First-principles data

formula  space group  system  theory  remark  substitutional energy [eV]
monoclinic AsIn4P2Sb  #8  Se_As defect (site 2 of 2), 1 in 6  PBEsol  doubtful  -0.09
tetragonal strontium copper oxide (SrCu2O2)  #141  Zn_Cu defect, 1 in 12  r2SCAN  -  0.74